Q: What does hybrid DFT (HSE06) give for CoCdMgAs2O8 in #1?
A: The net magnetic moment is 0.23 μB per atom.

Task: estimate the DFT (r2SCAN) result for Al6Co in #166 ((11-20)-layered antiferromagnetic order).
Answer: net magnetic moment 0.00 μB per atom

Task: estimate the hybrid DFT (HSE06) result for K2NiPbO4 in P2/m.
Answer: net magnetic moment 0.25 μB per atom

Q: What does DFT (PBEsol) give for Al3RuCo4 in #99?
A: The net magnetic moment is 0.58 μB per atom.